Simulation summary

## the gas-phase ion-pair formation e⁻ + BMe(OMe)2 → B(OMe)2⁺ + CH3⁻ + e⁻
B2GP-PLYP-D3(BJ)//ωB97X-D3(BJ) results
remark: not checked against measurements
0 K thermochemical threshold energy: 10.38 eV

## the gas-phase dissociative ionization e⁻ + Te(CF3)Cl → TeCl + CF3⁺ + 2 e⁻
PBE0-D3(BJ)//ωB97X-D3(BJ) results
remark: not checked against measurements
0 K thermochemical threshold energy: 11.06 eV

## gas-phase dissociative electron attachment e⁻ + SiMe3(OtBu) → SiMe3 + OtBu⁻
ωB97M-V//ωB97X-D3(BJ) results
remark: not checked against measurements
0 K thermochemical threshold energy: 3.35 eV

## electron-attachment-induced cleavage of vapor-phase ReO3Br into neutral ReO2Br and the atomic oxygen anion
CCSD(T)//ωB97X-D3(BJ) results
remark: not checked against measurements; some of this molecule's thresholds have a large triples correction
0 K thermochemical threshold energy: 4.53 eV

## electron-attachment-induced cleavage of vapor-phase AsFCl into neutral AsF and the atomic chlorine anion
ωB97M-V//ωB97X-D3(BJ) results
remark: not checked against measurements
0 K thermochemical threshold energy: -0.26 eV

## gas-phase dissociative ionization e⁻ + LaCl2(SMe) → LaCl(SMe)⁺ + Cl + 2 e⁻
r²SCAN-D4//ωB97X-D3(BJ) results
remark: not checked against measurements
0 K thermochemical threshold energy: 10.82 eV

## electron-induced dipolar dissociation of gaseous ICN into CN⁻ and I⁺, parent molecule: cyanogen iodide
CCSD(T)//ωB97X-D3(BJ) results
remark: not checked against measurements
0 K thermochemical threshold energy: 9.65 eV

## the gas-phase dissociative electron attachment e⁻ + TaCl3I → TaCl3 + I⁻
CCSD(T)//ωB97X-D3(BJ) results
remark: not checked against measurements; a ground state's spin is unsure
0 K thermochemical threshold energy: -0.12 eV

## the gas-phase dissociative electron attachment e⁻ + GeH2(thf) → GeH2⁻ + THF, thf: tetrahydrofuran
ωB97M-V//ωB97X-D3(BJ) results
remark: not checked against measurements
0 K thermochemical threshold energy: -0.26 eV

## gas-phase dissociative ionization e⁻ + GeMe3(NHMe) → GeMe2(NHMe) + CH3⁺ + 2 e⁻
B2GP-PLYP-D3(BJ)//ωB97X-D3(BJ) results
remark: not checked against measurements
0 K thermochemical threshold energy: 13.03 eV

## reaction NiO(OH)(g) + e⁻ → Ni(OH)⁻(g) + O(g)
PBE0-D3(BJ)//ωB97X-D3(BJ) results
remark: not checked against measurements; a ground state's spin is unsure
0 K thermochemical threshold energy: 2.76 eV

## process e⁻ + V(NH2)4 → V(NH2)3 + NH2⁻ (dissociative attachment, gas phase)
B2GP-PLYP-D3(BJ)//ωB97X-D3(BJ) results
remark: not checked against measurements
0 K thermochemical threshold energy: 2.80 eV

## the gas-phase dissociative ionization e⁻ + Zr(NH2)2(NMe2)2 → Zr(NH2)(NMe2)2⁺ + NH2 + 2 e⁻
r²SCAN-D4//ωB97X-D3(BJ) results
remark: not checked against measurements
0 K thermochemical threshold energy: 9.38 eV

## the gas-phase dissociative electron attachment e⁻ + ZrCpF3 → ZrF3⁻ + Cp
r²SCAN-D4//ωB97X-D3(BJ) results
remark: not checked against measurements
0 K thermochemical threshold energy: 3.19 eV

## gas-phase dissociative ionization e⁻ + GaMe2(OH2) → GaMe2⁺ + H2O + 2 e⁻
PBE0-D3(BJ)//ωB97X-D3(BJ) results
remark: not checked against measurements
0 K thermochemical threshold energy: 6.19 eV

## the gas-phase dissociative ionization e⁻ + Ti(SMe)4 → Ti(SMe)3 + SMe⁺ + 2 e⁻
B2GP-PLYP-D3(BJ)//ωB97X-D3(BJ) results
remark: not checked against measurements
0 K thermochemical threshold energy: 12.53 eV

## the gas-phase dissociative ionization e⁻ + InH2(iPr) → InH2⁺ + iPr + 2 e⁻
PBE0-D3(BJ)//ωB97X-D3(BJ) results
remark: not checked against measurements
0 K thermochemical threshold energy: 8.86 eV

## gas-phase ion-pair formation e⁻ + Ge(CH2Ph)Cl3 → Ge(CH2Ph)Cl2⁺ + Cl⁻ + e⁻
r²SCAN-D4//ωB97X-D3(BJ) results
remark: not checked against measurements
0 K thermochemical threshold energy: 7.64 eV

## the gas-phase ion-pair formation e⁻ + CF3CH2OCF2CHF2 → CHF2CFOCH2CF3⁺ + F⁻ + e⁻, parent molecule: 1,1,2,2-tetrafluoroethyl 2,2,2-trifluoroethyl ether
B2GP-PLYP-D3(BJ)//ωB97X-D3(BJ) results
remark: not checked against measurements
0 K thermochemical threshold energy: 9.35 eV

## gas-phase ion-pair formation e⁻ + NHSiMe3 → (CH3)2SiNH⁺ + CH3⁻ + e⁻, parent molecule: trimethylsilylaminyl radical
r²SCAN-D4//ωB97X-D3(BJ) results
remark: not checked against measurements
0 K thermochemical threshold energy: 9.99 eV

## the gas-phase dissociative ionization e⁻ + ZnCl(OEt) → Zn(OEt)⁺ + Cl + 2 e⁻
CCSD(T)//ωB97X-D3(BJ) results
remark: not checked against measurements
0 K thermochemical threshold energy: 12.64 eV

## electron-attachment-induced cleavage of vapor-phase SiFClI2 into neutral SiFClI and the atomic iodine anion
ωB97M-V//ωB97X-D3(BJ) results
remark: not checked against measurements
0 K thermochemical threshold energy: 0.14 eV

## gas-phase dissociative ionization e⁻ + n-Si4H10 → SiH3SiH2SiH2 + SiH3⁺ + 2 e⁻, parent molecule: tetrasilane
ωB97M-V//ωB97X-D3(BJ) results
remark: not checked against measurements
0 K thermochemical threshold energy: 11.19 eV

## the gas-phase ion-pair formation e⁻ + WS3 → WS2⁺ + S⁻ + e⁻
CCSD(T)//ωB97X-D3(BJ) results
remark: not checked against measurements; some of this molecule's thresholds have a large triples correction
0 K thermochemical threshold energy: 10.72 eV

## electron-induced dipolar dissociation (DD) of an isolated NO molecule into N⁺ and O⁻
PBE0-D3(BJ)//ωB97X-D3(BJ) results
remark: not checked against measurements
0 K thermochemical threshold energy: 19.84 eV

## electron-induced loss of a singly charged hydrogen cation from gas-phase CoHCl2 leaving neutral CoCl2 and 2 free electrons
CCSD(T)//ωB97X-D3(BJ) results
remark: not checked against measurements; spin-contaminated
0 K thermochemical threshold energy: 14.84 eV

## electron-attachment-induced cleavage of vapor-phase VO2F into neutral VO2 and the atomic fluorine anion
r²SCAN-D4//ωB97X-D3(BJ) results
remark: not checked against measurements
0 K thermochemical threshold energy: 2.58 eV

## electron-attachment-induced cleavage of vapor-phase V(O)H into neutral VH and the atomic oxygen anion
CCSD(T)//ωB97X-D3(BJ) results
remark: not checked against measurements; some of this molecule's thresholds have a large triples correction
0 K thermochemical threshold energy: 5.26 eV

## ionizing electron–Ga(CF3)3 collision producing Ga(CF3)2 + CF3⁺ + 2e in the gas phase
ωB97M-V//ωB97X-D3(BJ) results
remark: not checked against measurements
0 K thermochemical threshold energy: 11.90 eV

## gas-phase dissociative ionization e⁻ + SnEt3 → SnEt2 + C2H5⁺ + 2 e⁻
ωB97M-V//ωB97X-D3(BJ) results
remark: not checked against measurements
0 K thermochemical threshold energy: 9.52 eV

## gas-phase electron–RhI(CO)2 collision process yielding the Rh(CO)2⁺ fragment ion, a neutral I atom and 2 free electrons
r²SCAN-D4//ωB97X-D3(BJ) results
remark: not checked against measurements; a ground state's spin is unsure
0 K thermochemical threshold energy: 10.76 eV

## gas-phase ion-pair formation e⁻ + SnMe2(OMe)2 → SnMe2(OMe)⁺ + OCH3⁻ + e⁻
B2GP-PLYP-D3(BJ)//ωB97X-D3(BJ) results
remark: not checked against measurements
0 K thermochemical threshold energy: 8.45 eV